DFT results

Al2YLa (Fm-3m) was studied in DFT-PBEsol, where its formation energy equals -0.39 eV/atom.
Within RPA@r2SCAN, AlIn3N3As (P3m1) is found to have a formation energy of -0.17 eV/atom.
GaIn4P2As3 (Cm) was studied in PET-OMAD-S (machine-learned potential), where its formation energy equals -0.22 eV/atom.
AgFe3Ti8 (P4/mmm) was studied in MS-PBEl (remark: doubtful: it includes the strain energy of another functional's geometry), where its formation energy equals -0.21 eV/atom.
Within DFT-PBEsol, MgBeZn2Te4 (P3m1) is found to have a formation energy of -0.44 eV/atom.
Ge8H24N6NiO4 (P-1) was studied in r2SCAN+rVV10, where its formation energy equals -0.08 eV/atom.
Cd4SnSe5 (R-3m) was studied in TPSS (remark: doubtful: it includes the strain energy of another functional's geometry), where its formation energy equals -0.52 eV/atom.
Within DFT-PBEsol, Hg2PbSe2Te (Immm) is found to have a formation energy of -0.21 eV/atom.
SnAuSb (P3m1) was studied in DFT-HSE06 (remark: doubtful: it includes the strain energy of another functional's geometry), where its formation energy equals -0.03 eV/atom.
Al4GaBSb6 (P3m1) was studied in PET-OMAD-S (machine-learned potential), where its formation energy equals 0.05 eV/atom.
Within DFT-PBEsol, MgAsP (Pna21) is found to have a formation energy of -0.27 eV/atom.
NiRuTiSi3 (R3m) was studied in PET-OMat-S (machine-learned potential), where its formation energy equals -0.47 eV/atom.
TcCsBr6 (R-3m) was studied in DFT-r2SCAN, where its formation energy equals -0.90 eV/atom.
Within rVV10, SnWSSe3 (Pm) is found to have a formation energy of -0.32 eV/atom.
Within DFT-PBEsol, SnHfCa3O7 (I4mm) is found to have a formation energy of -2.83 eV/atom.
PbCdMg2SeTe3 (Pm) was studied in MACE-MPA-0 (machine-learned potential), where its formation energy equals -0.66 eV/atom.
Hf2Ni12Si7 (P-3) was studied in DFT-r2SCAN, where its formation energy equals -0.63 eV/atom.
Ni3CuAl6 (P3m1) was studied in DFT-r2SCAN, where its formation energy equals -0.56 eV/atom.
ZnV7 (I4/mmm) was studied in DFT-HSE06, where its formation energy equals 0.02 eV/atom.
Cd3SnSTe3 (P3m1) was studied in DFT-r2SCAN, where its formation energy equals -0.47 eV/atom.
Within DFT-PBEsol, ZnFeNb2 (P4/mmm) is found to have a formation energy of -0.03 eV/atom.
hafnium germanate (Cm) was studied in DFT-r2SCAN (remark: doubtful: two programs disagree under PBEsol), where its formation energy equals -2.72 eV/atom.
Sc2KCl6 (P-31m) was studied in DFT-r2SCAN, where its formation energy equals -2.31 eV/atom.
Within AM05, Mn2ScCaGe2 (P-3m1) (remark: doubtful: it includes the strain energy of another functional's geometry) is found to have a formation energy of -0.33 eV/atom.
ZnInAgSiTe4 (I-4) was studied in SCAN+rVV10, where its formation energy equals -0.02 eV/atom.
Pt7Co (Fm-3m) was studied in DFT-HSE06 (remark: doubtful), where its formation energy equals -0.25 eV/atom.
Pd4GeSi (P4/mmm) was studied in DFT-r2SCAN, where its formation energy equals -0.54 eV/atom.
SnCu2SeS2 (Cc) was studied in SOGGA, where its formation energy equals -0.31 eV/atom.
Within DFT-PBEsol, IrMoSi (Pnma) is found to have a formation energy of -0.56 eV/atom.
Within BEEF-vdW, CoCuAl2 (P4/mmm) is found to have a formation energy of -0.41 eV/atom.
Within OFR2, AlHg2AgSe4 (I-42m) (remark: doubtful: it includes the strain energy of another functional's geometry) is found to have a formation energy of -0.43 eV/atom.
PdNiBa2O6 (R3) was studied in DFT-PBEsol, where its formation energy equals -1.38 eV/atom.